DFT results

Compound & Symmetry & System & Functional & Result \\
\hline
Fe$_2$CoAl$_4$ & C2/m, no. 12 & - & DFT (r2SCAN) & ρ 4.85 g cm⁻³; decomposition energy ΔE$_d$ (compound minus competing phases) 151 meV per atom; atomisation energy per atom 4.24 eV per atom; D(E$_F$) 0.33 per eV per atom \\
BaSr2Ag & Pnma & - & DFT (r2SCAN) & ρ 3.83 g cm⁻³; decomposition energy ΔE$_d$ (compound minus competing phases) 18 meV per atom; atomisation energy per atom 2.26 eV per atom; D(E$_F$) 0.75 per eV per atom \\
Cu$_2$In$_2$Te$_3$S & C2, no. 5 & - & the study of doping limits (r2SCAN, against HSE06's band edges) & n-type doping limit below the conduction band minimum 0.09 eV; p-type doping limit above the VBM -0.25 eV \\
Zr$_{16}$SiAs$_{15}$ & Im$\bar{3}$m, no. 229 & - & DFT (r2SCAN) & ρ 6.68 g cm⁻³; decomposition energy ΔE$_d$ (compound minus competing phases) 64 meV per atom; atomisation energy per atom 5.58 eV per atom; D(E$_F$) 0.49 per eV per atom \\
Ag4HgGe2S7 & Cc & (11-1) surface & r2SCAN+rVV10 & surface energy γ 0.41 J/m^2 \\
Y$_6$Pd$_2$C & P2$_1$/c, no. 14 & - & hybrid DFT (HSE06) & ρ 5.60 g cm⁻³; decomposition energy ΔE$_d$ (compound minus competing phases) 2 meV per atom \\
Ba$_2$Sc$_2$O$_5$ & Pbam, no. 55 & - & Slack's formula on r2SCAN+rVV10's elastic constants & Slack-model lattice thermal conductivity κ$_L$ at room temperature 5.1 W/(m·K) \\
MgIn2Te2S2 & R-3m & - & HSE06+D3 & volume per atom 27.6 A^3/atom \\
AgIn$_3$Sb$_2$Te$_2$ & P$\bar{4}$m2, no. 115 & Br$_{\mathrm{i}}$ & the study of a defect (r2SCAN+rVV10, against HSE06's band edges) & defect formation energy at mid-gap under the most favorable growth conditions 2.27 eV; interstitial formation energy at mid-gap (elemental reference) 0.99 eV \\
Pb$_5$Bi$_2$S$_8$ & P$\bar{3}$m1, no. 164 & - & r2SCAN+rVV10 & magnetic moment 0.00 Bohr magnetons per atom \\
CuCdAlTe3 & Cm & (010) surface & DFT (r2SCAN) & valence band maximum below the vacuum level 5.07 eV \\
CuAsTe & C2/m, no. 12 & - & r2SCAN+rVV10 & shear elastic modulus 12 GPa; Young's modulus (Y) 32 GPa \\
(010)-oriented Tb$_2$Ni$_2$In surface & Cmmm, no. 65 & no spin & DFT (r2SCAN) & surface energy γ 1.23 J/m^2 \\
Fe$_7$Co$_4$Ga & P$\bar{1}$, no. 2 & - & DFT (r2SCAN) & largest site-resolved magnetic moment 2.94 μ_B; J$_s$ 2.20 T; abs(P(E$_F$)) 32 %; energy gain of the FM state over the most stable alternative spin configuration 120 meV per magnetic atom \\
orthorhombic Bi$_2$SiO$_5$ & Cmc2$_1$, no. 36 & Zn$_{\mathrm{Bi}}$ & r2SCAN, against HSE06's band edges & donor ionisation energy (E$_C$ − E$_D$) 3.26 eV; acceptor transition level relative to the valence band maximum 0.77 eV; depth of the defect's deepest level from the nearer band edge 0.77 eV \\
(001)-oriented MgMo$_2$O$_7$ surface & P2$_1$/c, no. 14 & - & DFT (r2SCAN) & valence band maximum below the vacuum level 7.64 eV \\